## SSb2Y3 (P-3m1), Sn_Sb defect, 1 out of 8
r2SCAN+rVV10+SOC results
average DOS within approximately ±0.4 eV of the Fermi level: 0.266 states/eV per atom

## La2N2Zn (I4/mmm), Al_Zn defect, 1 out of 5
BEEF-vdW results
average DOS within approximately ±0.4 eV of the Fermi level: 0.308 states/eV per atom

## Mg8In (I4/mmm), neutral Mg vacancy (next to 1 In and 11 Mg), 27-atom cell
DFT (LDA) results
average DOS within approximately ±0.4 eV of the Fermi level: 0.403 states/eV per atom

## BaGaZn3 (I4mm)
DFT (LDA) results
average DOS within approximately ±0.4 eV of the Fermi level: 0.541 states/eV per atom

## NbSi (P213), vanadium atom occupying a Nb lattice site, 1 out of 16
WC results
average DOS within approximately ±0.4 eV of the Fermi level: 0.526 states/eV per atom

## As3Sb2TeY6 (P-1)
hybrid DFT (HSE06) results
average DOS within approximately ±0.4 eV of the Fermi level: 0.172 states/eV per atom

## Ca2MgNi4Sb3 (P-4m2)
DFT (r2SCAN) results
average DOS within approximately ±0.4 eV of the Fermi level: 0.537 states/eV per atom

## Sc4PS4 (I4/m)
hybrid DFT (HSE06) results
average DOS within approximately ±0.4 eV of the Fermi level: 0.250 states/eV per atom

## TaNbMoP3 (Amm2), neutral Mo-on-Ta antisite, 30-atom cell
r2SCAN+SOC results
average DOS within approximately ±0.4 eV of the Fermi level: 0.329 states/eV per atom

## Ga3LaNi (I4mm)
r2SCAN+SOC results
average DOS within approximately ±0.4 eV of the Fermi level: 0.469 states/eV per atom

## VMoSb4 (Cm)
r2SCAN+SOC results
average DOS within approximately ±0.4 eV of the Fermi level: 0.480 states/eV per atom

## InMg3Rh3 (R-3m)
hybrid DFT (HSE06) results
average DOS within approximately ±0.4 eV of the Fermi level: 0.219 states/eV per atom

## S3Ti2 (P-31c)
GFN1-xTB (tight binding) results
average DOS within approximately ±0.4 eV of the Fermi level: 2.591 states/eV per atom

## VMnAl2 (P4/mmm)
DFT-PBEsol results
average DOS within approximately ±0.4 eV of the Fermi level: 0.714 states/eV per atom
spin polarization around the Fermi energy: -4.89 %
largest local magnetic moment (spin contribution): 2.366 μB

## AsGeLa2Ni2 (P-6m2), neutral Ge_i defect, 24-atom supercell
HSEsol results
average DOS within approximately ±0.4 eV of the Fermi level: 0.338 states/eV per atom

## As4La2MgPd3 (C222), Cu_Pd defect (4-fold site), 1 out of 9
DFT (r2SCAN) results
average DOS within approximately ±0.4 eV of the Fermi level: 0.278 states/eV per atom